DFT results

Crystal, Symmetry, Functional, Theoretical E_gap [eV]
Fe9Ge3O16, C2, r2SCAN, 0.00
tetragonal ordered MnTe0.75Se0.25, "I-42m, tetragonal", r2SCAN, 1.97
tetragonal Cd1 Cl2 Cs2 I2, "I4/mmm, tetragonal", HSEsol, 3.40
tetragonal Cu1 O1, "I4/mmm, tetragonal", r2SCAN, 0.53